Task: estimate the r²SCAN+rVV10 result for NaInSe2 in I-42d (on the lattice of NaInS2).
Answer: reciprocal of the direction-averaged inverse hole effective mass 0.512 m_0

Task: estimate the vdW-DF-cx result for Mg2Zn5STe6 in Cm (on the lattice of Mg2Cd5STe6).
Answer: calculated band gap 0.89 eV

Task: estimate the PET-MAD-S 1.6 (machine-learned potential) result for Cu2In3Bi2 in C2/m (remark: without LO-TO splitting).
Answer: highest optical phonon frequency at Γ 159 1/cm

Task: estimate the BEEF-vdW result for Ge3SeTe2 in Pmmn (-2.4% uniaxial strain along [100]).
Answer: E_strained − E_unstrained 3.514 meV per atom and σ (uniaxial, tension positive) -1.645 GPa

Q: What does GAM give for TaNb2W4Mo in R-3m?
A: The heat of formation is -0.03 eV atom⁻¹.

Task: estimate the DFT (PBEsol) result for ScCo2TaO6 in R3 (remark: doubtful: the gap is so narrow that the bands may be inverted).
Answer: reciprocal of the direction-averaged inverse hole effective mass 1.031 m_0

Task: estimate the rev-vdW-DF2 result for HfSn4Se10 in P-3m1 (+1.5% biaxial strain in the (0001) plane, other dimensions held).
Answer: calculated smallest valence-to-conduction band gap at the same k-point 0.722 eV

Q: What does PET-MAD-S 1.6 (machine-learned potential) give for Ti3TaMg2C2 in P3m1?
A: The bulk modulus B_0 is 112 GPa.